[CCSD(T)//PBE0-D3(BJ)] gas-phase reaction AgCl(PEt3) → AgCl + PEt3 (remark: not checked against measurements): enthalpy of bond dissociation at 298 K = 195.7 kJ mol⁻¹